[r2SCAN meta-GGA] Bi-doped Σ11 (332)[1-10] symmetric tilt grain boundary in bcc Mo, replacing the least crowded molybdenum atom, one solute atom for every 0.93 nm² (remark: this method missed its lab check): segregation energy from a substitutional site in bulk Mo (negative if bound) = -1.41 eV